Computed values

According to r²SCAN+rVV10, a nanosheet of Sc2SeTe2 has an ionization energy of 5.63 eV. At the DFT-PBEsol level, a (0 1 0)-oriented Sc4AlInN6 surface (C2/m) (slab thickness = 9.4 Å) shows an ionization energy of 3.57 eV. At the DFT (LDA) level, a (11-20)-oriented ordered In0.5Al0.5Sb surface (P3m1) (slab thickness = 4.5 Å) shows an ionization energy of 5.38 eV. At the r²SCAN+D3(BJ) level, a nanosheet of Sn4TeS3Se4 (P3m1) (2-layer slab) (remark: doubtful) shows an ionization energy of 6.15 eV. At the DFT-r2SCAN level, a (0 0 1)-oriented InCl surface (Cmcm) (slab thickness = 20.3 Å) shows an ionization energy of 4.99 eV. In experiments on CdSe (phase not stated), the ionisation energy is 6.62 eV (single crystal, (110) face, 1x1 surface). According to DFT-HSE06, the (110) surface of zinc-blende CdSe (F-43m) (12.9 Å film) has an ionization energy of 6.24 eV. At the PW91 level, a (11-20)-oriented CaCd2As2 surface (P-3m1) (slab thickness = 6.7 Å) shows an ionization energy of 4.45 eV. At the DFT-r2SCAN level, a (1 1 0)-oriented 3C-SiC surface (13.9 Å layer with hydrogen surface passivation) shows an ionization energy of 5.29 eV. At the DFT-r2SCAN level, the (11-20) surface of Mg3P2 (P-3m1) (12.4 Å film) shows an ionization energy of 4.46 eV. Experimentally, SrF2 (Fm-3m) has an ionisation energy of 10.96 eV (printed as work function, Fermi energy plus half the gap). At the DFT-PBEsol level, a (3 1 1)-oriented cubic SrF2 surface (slab thickness = 13.9 Å) (remark: doubtful: the cell's symmetry or starting geometry may have kept it from a lower structure) shows an ionization energy of 6.80 eV. At the DFT-PBE level, the (0001) surface of Sn (P63/mmc) (3.8 Å film, hydrogen-capped) shows an ionization energy of 5.07 eV. According to SCAN, a (11-20)-oriented Al2NP surface (P3m1) (slab thickness = 7.0 Å) has an ionization energy of 5.56 eV. According to DFT-HSE06, the (11-20) surface of InGaAlAs3 (P3m1) (8.2 Å film) has an ionization energy of 5.51 eV. Experimentally, KCl (Fm-3m) has an ionisation energy of 8.72 eV (photoelectric threshold). According to DFT-PBE, the (001) surface of rock-salt KCl (Fm-3m) (15.6 Å film) has an ionization energy of 6.16 eV. At the DFT-PBE level, a (10-11)-oriented surface of hexagonal diamond (C) (16.4 Å layer with hydrogen surface passivation) shows an ionization energy of 2.96 eV. At the vdW-DF-cx level, a nanosheet of W2MoS3Se3 (Cm) (thickness 1 layer) (remark: doubtful) shows an ionization energy of 5.57 eV.